Calculated properties

Q: What does Boltzmann equation in PET-OMat (on a structure that the potential relaxed and DFT didn't) give for Ba₅Te₄Se (I4/m, #87) (temperature: 300)?
A: The κ-weighted median phonon MFP (MLIP, BTE, 300 K) is 20.9 nm.

Q: What does Boltzmann equation in PET-MAD (on a structure that the potential relaxed and DFT didn't) give for KBa₃SnSb (R3m, #160) (temperature: 300)?
A: The κ-weighted median phonon MFP (MLIP, BTE, 300 K) is 28.3 nm.

Q: What does Boltzmann equation in PET-OMat (on a structure that the potential relaxed and DFT didn't) give for CsPaS₃ (Pm3̄m, #221) (temperature: 300)?
A: The κ-weighted median phonon MFP (MLIP, BTE, 300 K) is 14.1 nm.